At the DFT-PBEsol level, the band of the symmetric Si-C stretch of CH3 bonded to Si (mixed with the motion of the slab's own bonds; 4 modes per cell) on trimethylsilylated α-cristobalite SiO2(101) (2.4 OSiMe3/nm², 2.4 OH/nm²) (1.6 nm² cell) (remark: such values missed their lab check in r2SCAN+rVV10; one of several forms of this termination; less sure, as it couples to atoms that were held) shows an intensity-weighted ⟨ν̃_harm⟩ of 587 cm^-1.